Calculated properties

- InAl6PAs6 in Imm2: WC direction-averaged hole mass m<sub>h</sub> (harmonic mean) 0.243 m0